{"compound": "tetragonal ordered Al0.5Ga0.5", "space_group": "P4/mmm", "method": "PET-OMat-S (machine-learned potential)", "remark": "doubtful: the cell and its end members may not have kept one structure", "energy of mixing from Al and Ga in the Fm-3m structure [meV/atom]": 27.17}
{"compound": "cubic ordered Al0.25Ga0.75", "space_group": "Pm-3m", "method": "DFT-PBE", "remark": "doubtful", "energy of mixing from Al and Ga in the Fm-3m structure [meV/atom]": 36.91}